At the transition-state theory on ωB97M-V//PBE0-D3(BJ) level, the gas-phase reaction TaI5 + HF → TaFI4 + HI (remark: not checked against measurements; the barrier from the reactants' complex may be much higher) shows a common logarithm of the pseudo-unimolecular rate constant in s⁻¹ at 200 °C with the co-reactant at 100 Pa of 2.2, a common logarithm of the pseudo-unimolecular rate constant in s⁻¹ at 300 °C with the co-reactant at 100 Pa of 2.4 and a common logarithm of the pseudo-unimolecular rate constant in s⁻¹ at 400 °C with the co-reactant at 100 Pa of 2.5.
At the r²SCAN level, the bound N–vacancy pair, with the vacancy on the Al site, in AuAl₂ (Fm-3m) (4-fold Al-coordinated N, one Au atom transferred from the Au to the Al sublattice) shows a N LVM energy (lowest of 3 modes, fixed host) of 53 meV, a second-lowest of the three local vibrational mode energies of N (host atoms fixed) of 53 meV and an energy of the highest of the three local vibrational modes of N in a frozen host lattice of 63 meV.